compound  symmetry  functional  theoretical bandgap energy [eV]
cubic Cs2PbGeBr6  Fm-3m  r2SCAN+rVV10  1.21
Cs2SrPbF6  Fm-3m  HSE06 hybrid DFT  6.15